Calculated properties

crystal & space group & case & method & remark & substitution energy [eV] \\
\hline
Au$_8$AgZn$_5$ & #82 & point defect In$_\text{Zn}$ (site 1 of 2), 1 out of 10 & r2SCAN & doubtful & 0.2 \\
Y2RuCo & P4/mmm & Rh substituting for Co, 1 in 8 & PBEsol & - & -1.5 \\
La$_2$Ag$_3$Cu$_2$ & #12 & point defect Pb$_\text{Ag}$ (11-fold site), 1 out of 12 & r2SCAN+SOC & doubtful: it includes the strain energy of another functional's geometry & -0.3 \\
Ti$_2$NbB$_4$ & #71 & point defect Sn$_\text{Nb}$, 1 out of 5 & PBEsol & - & 6.1 \\
AgIn$_5$Te$_8$ & #111 & point defect As$_\text{Te}$ (next to 3 In), 1 out of 16 & r2SCAN+D3(BJ) & doubtful & 0.8 \\
4Hb-TaSe$_2$ & - & point defect Ga$_\text{Ta}$ (site 2 of 2), 1 out of 12 & SevenNet-0 (machine-learned potential) & doubtful: it includes the strain energy of another functional's geometry & 1.5 \\
Mg$_9$Si$_5$ & #176 & point defect Mn$_\text{Si}$ (site 3 of 3), 1 out of 10 & HSE06 & - & 2.1 \\
Nb$_2$RhCo$_2$ & #127 & point defect Ni$_\text{Rh}$, 1 out of 6 & HSE06 & - & 1.1 \\
Sr$_2$PdNiAs$_4$ & #6 & point defect Ag$_\text{Pd}$, 1 out of 4 & BLYP & doubtful: it includes the strain energy of another functional's geometry & 0.9 \\
3R-AgInO$_2$ & - & point defect Cd$_\text{In}$, 1 out of 7 & PET-OMat-S+D3(BJ) (machine-learned potential) & - & 2.2 \\
Ti3Sn & Pm-3m & Al substituting for Sn, 1 in 8 & HSE06 & - & 0.3 \\
Hf$_2$ZrTaSi$_2$ & #42 & point defect W$_\text{Hf}$, 1 out of 12 & r2SCAN+SOC & doubtful: it includes the strain energy of another functional's geometry & 1.2 \\
Ag$_4$Cu$_3$Al & #156 & point defect Cd$_\text{Al}$, 1 out of 4 & vdW-DF3-opt2 & doubtful: it includes the strain energy of another functional's geometry & 0.4 \\
BaBi$_2$Al$_2$O$_7$ & #155 & point defect As$_\text{Bi}$, 1 out of 8 & r2SCAN & - & -0.7 \\
TiB & Pnma & O substituting for B, 1 in 16 & r2SCAN & - & -1.5 \\
NpH$_3$ & #164 & point defect La$_\text{Np}$, 1 out of 12 & PBEsol & - & -1.4 \\
TaNiSi & R-3m & Zn substituting for Si, 1 in 8 & r2SCAN+SOC & - & 1.0 \\
Ti$_6$Co$_5$Cu & #71 & point defect Zn$_\text{Co}$ (site 2 of 3), 1 out of 10 & PBEsol & doubtful: it relaxed to a cell whose proportions differ from the given one's by over 8% & 0.7 \\
CuInSiSe4 & I-4 & Ga substituting for Si, 1 in 5 & LDA & doubtful: it includes the strain energy of another functional's geometry & 0.3 \\
Ti3VFe4 & P4/mmm & Co substituting for Fe (8-fold site), 1 in 16 & MACE-MPA-0 (machine-learned potential) & - & 0.0 \\
ordered Hf$_{0.4}$Zr$_{0.6}$Se$_2$ & #2 & point defect S$_\text{Se}$ (site 3 of 5), 1 out of 20 & LDA & doubtful: it includes the strain energy of another functional's geometry & -0.6 \\
Mn$_2$CoNi$_5$ & #123 & point defect Mo$_\text{Mn}$ (next to 12 Ni), 1 out of 8 & r2SCAN & - & 1.0 \\
Ag3AsO4 & P-43n & Cu substituting for As, 1 in 4 & optB88-vdW & doubtful: it includes the strain energy of another functional's geometry & 4.8 \\
Sc6P3As2Sb & P-1 & Mg substituting for Sc (next to 2 As, 3 P and 1 Sb), 1 in 18 & r2SCAN+SOC & doubtful: it includes the strain energy of another functional's geometry & 2.4 \\